DFT results

GW (G0W0@PBEsol) predicts that zinc-blende ZnS [F-43m] (uniaxial [111] strain of +1%) has a computed smallest direct gap of 3.273 eV. As measured, unstrained ZnS (cubic, F-43m) has a band gap of 3.68 eV (298 K).